Task: estimate the transition-state theory on HSE06-D3(BJ)//r2SCAN+rVV10 result for the reaction Si-H* + B2H6 → Si-B2H5* + H2 on Si(110) surface with each topmost Si atom capped by one hydrogen atom (A = 1.25 nm², P = 10 Pa) (remark: r2SCAN+rVV10 missed its lab check on sticking probabilities; a lower path may exist).
Answer: log10 of the net rate per site in s⁻¹, ignoring competing reactions (150 °C) -15.6, log10 of the net rate per site in s⁻¹, ignoring competing reactions (250 °C) -12.3, log10 of the net rate per site in s⁻¹, ignoring competing reactions (350 °C) -10.0 and log10 of the net rate per site in s⁻¹, ignoring competing reactions (450 °C) -8.4

Task: estimate the transition-state theory on r2SCAN+rVV10 result for the reaction O-H* + MoCl5 → O-MoCl4* + HCl at a full inhibitor layer of CF3COOH (bound by CF3COOH + OH* → C2O2F3* + H2O; 3.4 per nm²) on amorphous SiO2 with 4.1 OH per nm² (1.45 nm² cell, gas at 10 Pa) (remark: not checked against measurements; a higher saddle may lie on the way; one patch of a glass that a learned potential made; the slab has a lower form; with estimated vibrations).
Answer: log10 of the net rate per site in s⁻¹, ignoring competing reactions (250 °C) -17.6, log10 of the net rate per site in s⁻¹, ignoring competing reactions (400 °C) -13.8 and log10 of the net rate per site in s⁻¹, ignoring competing reactions (550 °C) -11.3

Q: What does transition-state theory on ωB97M-V//r2SCAN+rVV10 give for the reaction [C2H5O]* + HfCl4 → Cl* + [C2H5O]HfCl3 at a full inhibitor layer of ethanol (bound by EtOH + OH* → C2H5O* + H2O; 4.1 per nm²) on a-TiO2 slab with 4.1 surface OH per nm² (A = 1.46 nm², P = 10 Pa) (remark: not checked against measurements; a higher saddle may lie on the way; no saddle was found; one patch of a glass that a learned potential made; the adsorbed product is only the whole precursor, with a bridging ligand; the products lie above the transition state; with estimated vibrations)?
A: The log10 of the net rate per site in s⁻¹, ignoring competing reactions (150 °C) is -2.0, the log10 of the net rate per site in s⁻¹, ignoring competing reactions (250 °C) is 2.3 and the log10 of the net rate per site in s⁻¹, ignoring competing reactions (350 °C) is 4.0.

Task: estimate the transition-state theory on rev-vdW-DF2//r2SCAN+rVV10 result for the reaction Ru(tmm)(CO)3 → Ru(tmm)(CO)2* + CO (Ru(tmm)(CO)3 = tricarbonyl(trimethylenemethane)ruthenium) at a full inhibitor layer of bis(dimethylamino)dimethylsilane (bound by SiMe2(NMe2)2 + H* → SiC4H12N* + C2H7N; 1.7 per nm²) on a-HfO2 slab with 6.7 surface OH per nm² (A = 1.19 nm², P = 10 Pa) (remark: not checked against measurements; one patch of a glass that a learned potential made; with estimated vibrations).
Answer: log10 of the net rate per site in s⁻¹, ignoring competing reactions (150 °C) -21.7, log10 of the net rate per site in s⁻¹, ignoring competing reactions (250 °C) -17.7 and log10 of the net rate per site in s⁻¹, ignoring competing reactions (350 °C) -14.9

Task: estimate the transition-state theory on optB88-vdW//r2SCAN+rVV10 result for the reaction [O]* + MoO2Cl2 → Cl* + [O]MoO2Cl* at a full inhibitor layer of CF3COOH (bound by CF3COOH → C2OF3* + O* + ½ H2; 3.9 per nm²) on bare Mo(110) (1.54 nm² cell, gas at 10 Pa) (remark: not checked against measurements; the product can fall back, so it assumes a further step that takes 1 s; with estimated vibrations).
Answer: log10 of the net rate per site in s⁻¹, ignoring competing reactions (250 °C) -10.8, log10 of the net rate per site in s⁻¹, ignoring competing reactions (400 °C) -11.1 and log10 of the net rate per site in s⁻¹, ignoring competing reactions (550 °C) -11.6

Q: What does transition-state theory on r2SCAN+rVV10 give for the reaction Mo(NMe2)4 → C8H23MoN4* + H* (by C-H scission; Mo(NMe2)4 = tetrakis(dimethylamido)molybdenum) on bare Cu(111) (0.88 nm² cell, gas at 10 Pa) (remark: this method missed its lab check on sticking probabilities; assumes that the H is carried off; crowded by its periodic images; with estimated vibrations)?
A: The log10 of the net rate per site in s⁻¹, ignoring competing reactions (150 °C) is 4.2, the log10 of the net rate per site in s⁻¹, ignoring competing reactions (250 °C) is 4.1, the log10 of the net rate per site in s⁻¹, ignoring competing reactions (350 °C) is 4.1 and the log10 of the net rate per site in s⁻¹, ignoring competing reactions (450 °C) is 3.8.

Task: estimate the transition-state theory on ωB97M-V//r2SCAN+rVV10 result for the reaction SiMe3(OMe) → SiMe3* + OMe* (SiMe3(OMe) = methoxytrimethylsilane) on a-Al2O3 slab with 7.2 surface OH per nm² (A = 1.11 nm², P = 10 Pa) (remark: r2SCAN+rVV10 missed its lab check on sticking probabilities; one patch of a glass that a learned potential made; the product can fall back, so it assumes a further step that takes 1 s; the product is barely a minimum; the slab has a lower form; with estimated vibrations).
Answer: log10 of the net rate per site in s⁻¹, ignoring competing reactions (150 °C) -14.1, log10 of the net rate per site in s⁻¹, ignoring competing reactions (250 °C) -14.3, log10 of the net rate per site in s⁻¹, ignoring competing reactions (350 °C) -14.4 and log10 of the net rate per site in s⁻¹, ignoring competing reactions (450 °C) -14.5

Q: What does transition-state theory on rev-vdW-DF2//r2SCAN+rVV10 give for the reaction [C6H5N]H* + Mo(NMe2)4 → [C6H5N]Mo(NMe2)3* + HNMe2 (Mo(NMe2)4 = tetrakis(dimethylamido)molybdenum) at a full inhibitor layer of aniline (bound by aniline → C6H6N* + ½ H2; 2.0 per nm²) on bare tungsten(110) (A = 1.48 nm², P = 10 Pa) (remark: not checked against measurements; with estimated vibrations)?
A: The log10 of the net rate per site in s⁻¹, ignoring competing reactions (150 °C) is -9.7, the log10 of the net rate per site in s⁻¹, ignoring competing reactions (250 °C) is -9.1 and the log10 of the net rate per site in s⁻¹, ignoring competing reactions (350 °C) is -8.6.

Task: estimate the transition-state theory on r2SCAN+rVV10 result for the reaction F* + HfCl4 → Cl* + HfFCl3 on TiN(111), with a full layer of F in the places of the next N (0.93 nm² cell, gas at 10 Pa) (remark: this method missed its lab check on sticking probabilities).
Answer: log10 of the net rate per site in s⁻¹, ignoring competing reactions (150 °C) -6.9, log10 of the net rate per site in s⁻¹, ignoring competing reactions (250 °C) -5.7, log10 of the net rate per site in s⁻¹, ignoring competing reactions (350 °C) -4.9 and log10 of the net rate per site in s⁻¹, ignoring competing reactions (450 °C) -4.2

Task: estimate the transition-state theory on HSE06-D3(BJ)//r2SCAN+rVV10 result for the reaction O-H* + Ru(tmm)(CO)3 → O-Ru(CO)3(tmm·H)* (Ru(tmm)(CO)3 = tricarbonyl(trimethylenemethane)ruthenium) at a full inhibitor layer of bis(dimethylamino)dimethylsilane (bound by SiMe2(NMe2)2 + H* → SiC4H12N* + C2H7N; 3.1 per nm²) on a-Ta2O5 slab with 4.7 surface OH per nm² (A = 1.27 nm², P = 10 Pa) (remark: not checked against measurements; an upper limit; from a constrained structure, not a true saddle; one patch of a glass that a learned potential made; the final products' energy is unknown; the slab has a lower form; the true top may be higher; with estimated vibrations).
Answer: log10 of the net rate per site in s⁻¹, ignoring competing reactions (150 °C) -27.9, log10 of the net rate per site in s⁻¹, ignoring competing reactions (250 °C) -22.7 and log10 of the net rate per site in s⁻¹, ignoring competing reactions (350 °C) -19.2

Q: What does transition-state theory on r2SCAN+rVV10 give for the reaction [C5H7O2]* + Mo(C6H6)2 → [C5H7O2]Mo(C6H6)* + C6H6 at a full inhibitor layer of acetylacetone (enol) (bound by Hacac + NH2* → C5H7O2* + NH3; 3.4 per nm²), less one molecule per cell, on amorphous Si3N4 with 4.3 NH2 and 4.3 NH per nm² (1.16 nm² cell, gas at 10 Pa) (remark: not checked against measurements; a structure isn't fully relaxed; from a constrained structure, not a true saddle; its edge-sharing tetrahedra may be unusually reactive; one patch of a glass that a learned potential made; the slab has a lower form; with estimated vibrations)?
A: The log10 of the net rate per site in s⁻¹, ignoring competing reactions (150 °C) is -8.1, the log10 of the net rate per site in s⁻¹, ignoring competing reactions (250 °C) is -6.6 and the log10 of the net rate per site in s⁻¹, ignoring competing reactions (350 °C) is -5.6.

Task: estimate the transition-state theory on rev-vdW-DF2//r2SCAN+rVV10 result for the reaction Hf(NO3)4 → HfN4O12* (with its ring open) at a full inhibitor layer of (dimethylamino)trimethylsilane (bound by SiMe3(NMe2) → SiC5H14N* + ½ H2; 1.9 per nm²), less one molecule per cell, on bare ruthenium(0001) (A = 1.57 nm², P = 10 Pa) (remark: not checked against measurements; an upper limit; other bonds change too; with estimated vibrations).
Answer: log10 of the net rate per site in s⁻¹, ignoring competing reactions (150 °C) 4.1, log10 of the net rate per site in s⁻¹, ignoring competing reactions (250 °C) 4.0 and log10 of the net rate per site in s⁻¹, ignoring competing reactions (350 °C) 4.0

Task: estimate the transition-state theory on optB88-vdW//r2SCAN+rVV10 result for the reaction GeCl4 → GeCl3* + Cl* on bare Ge(100), with buckled dimers (p(2×2)) (1.28 nm² cell, gas at 10 Pa) (remark: r2SCAN+rVV10 missed its lab check on sticking probabilities; a lower path may exist).
Answer: log10 of the net rate per site in s⁻¹, ignoring competing reactions (150 °C) 3.3, log10 of the net rate per site in s⁻¹, ignoring competing reactions (250 °C) 2.8, log10 of the net rate per site in s⁻¹, ignoring competing reactions (350 °C) 2.4 and log10 of the net rate per site in s⁻¹, ignoring competing reactions (450 °C) 2.2

Task: estimate the transition-state theory on rev-vdW-DF2//r2SCAN+rVV10 result for the reaction Hf(OiPr)4 → Hf(OiPr)3* + OiPr* (with further changes of bonds; Hf(OiPr)4 = tetraisopropoxohafnium) on bare (001) face of TiSi2 in the C54 structure (Strukturbericht notation) (A = 1.57 nm², P = 10 Pa) (remark: this method missed its lab check on sticking probabilities; a higher saddle may lie on the way; a lower path may exist; includes a rearrangement of the surface; other bonds change too; the product can fall back, so it assumes a further step that takes 1 s; the slab has a lower form).
Answer: log10 of the net rate per site in s⁻¹, ignoring competing reactions (150 °C) -1.5, log10 of the net rate per site in s⁻¹, ignoring competing reactions (250 °C) -1.0, log10 of the net rate per site in s⁻¹, ignoring competing reactions (350 °C) -0.7 and log10 of the net rate per site in s⁻¹, ignoring competing reactions (450 °C) -0.5

Q: What does transition-state theory on rev-vdW-DF2//r2SCAN+rVV10 give for the reaction HfI4 → HfI3* + I* on bare platinum(111) (A = 1.07 nm², P = 10 Pa) (remark: this method missed its lab check on sticking probabilities; its electronic state is in doubt; the product can fall back, so it assumes a further step that takes 1 s)?
A: The log10 of the net rate per site in s⁻¹, ignoring competing reactions (150 °C) is 2.5, the log10 of the net rate per site in s⁻¹, ignoring competing reactions (250 °C) is 2.0, the log10 of the net rate per site in s⁻¹, ignoring competing reactions (350 °C) is 1.6 and the log10 of the net rate per site in s⁻¹, ignoring competing reactions (450 °C) is 1.3.

Task: estimate the transition-state theory on ωB97M-V//r2SCAN+rVV10 result for the reaction Si-H* + SiMe3(NMe2) → Si-SiMe3* + HNMe2 (SiMe3(NMe2) = (dimethylamino)trimethylsilane) on H-terminated 4H-SiC(0001) (one H per surface Si atom) (A = 0.98 nm², P = 10 Pa) (remark: r2SCAN+rVV10 missed its lab check on sticking probabilities; on the hexagonally stacked one of this polytype's two terraces).
Answer: log10 of the net rate per site in s⁻¹, ignoring competing reactions (150 °C) -33.4, log10 of the net rate per site in s⁻¹, ignoring competing reactions (250 °C) -27.6, log10 of the net rate per site in s⁻¹, ignoring competing reactions (350 °C) -23.5 and log10 of the net rate per site in s⁻¹, ignoring competing reactions (450 °C) -20.6